First-principles data

Al6 Ir5 Rh1 (Cmmm, No. 65); r²SCAN; Re εr at 633 nm wavelength: 1.3; ε2 at 633 nm: 15
Ir2 Ni4 Rh3 (C2/m, No. 12); r²SCAN; average volume per atom: 13 Å³/atom
Br6 Cu1 Mn1 Na2 (P1, No. 1); r2SCAN+U+rVV10 shifted to the HSE06 gap; RI (long-wavelength limit): 1.92; high-frequency dielectric constant ε∞: 3.68; n(589 nm): 1.98; long-wavelength Δn: 0.139; birefringence (λ = 589 nm): 0.261; direct absorption edge (α = 1 μm⁻¹): 1.80 eV
Co1 Ga2 Mg1 (P2_1/c, No. 14); r²SCAN; density of electronic states at εF: 0.14 per eV per atom
Ba7 In10 (R-3m, No. 166); r²SCAN (remark: metallic, and in good metals electrons carry most of the heat); ratio of bulk to shear moduli (K/G): 1.66; longitudinal wave velocity: 3.02 km/s; vt: 1.74 km/s; average acoustic velocity: 1.94 km/s; characteristic Debye temperature Θ: 176 K; glass limit of κ_lat: 0.34 W m⁻¹ K⁻¹
C1 Nb2 Sb2 (R-3m, No. 166); r2SCAN+rVV10; ε2^inter(3 eV): 20; ε2^inter(5 eV): 7.8
Bi2 Ni1 O6 Ti1 (P2_1/c, No. 14); r2SCAN+U; elastic stiffness constant C11: 266 GPa; elastic stiffness constant C12: 135 GPa; elastic stiffness constant C13: 130 GPa; elastic stiffness constant C22: 239 GPa; elastic stiffness constant C23: 128 GPa; elastic stiffness constant C33: 268 GPa
Ag2 Ba1 F8 Ge1 (P2/m, No. 10); r²SCAN; B0: 41 GPa
Ga1 Mo1 Ni14 (P4/mmm, No. 123); r²SCAN; average Bader charge of Mo: 0.74 e; average Bader charge of Ni: -0.09 e; average Bader charge of Ga: 0.50 e
CuC2S2O6F6 (P-1); r2SCAN+rVV10; B0: 21 GPa
NaPbCd2Cl8 (P2/m); HSE; maximum absolute site-projected moment within Pb spheres: 0.19 μ_B; maximum absolute site-projected moment within Cl spheres: 0.13 μ_B
Y2Sc2Sn2O (I4/mmm); r²SCAN; density of electronic states at εF: 0.51 per eV per atom